{"compound": "W2Ir5Pt", "space_group": "Amm2", "system": "Ag on the Ir site (site 2 of 3), 1 out of 20", "method": "r2SCAN+SOC", "electronic DOS in a window of about ±0.4 eV centered on the Fermi energy [states/eV per atom]": 0.662}
{"compound": "CaCoGa4", "space_group": "Pmma", "method": "DFT (LDA)", "electronic DOS in a window of about ±0.4 eV centered on the Fermi energy [states/eV per atom]": 0.348}
{"compound": "Ca5Au4Ge", "space_group": "P4/mmm", "system": "(110) slab, film thickness 5.0 Å", "method": "PET-OMat-S (machine-learned potential)", "specific surface energy [J/m²]": 0.5}
{"compound": "V5Al3", "space_group": "I4/mmm", "system": "(100) slab, film thickness 9.1 Å", "method": "DFT-PBEsol", "work function Φ [eV]": 4.5}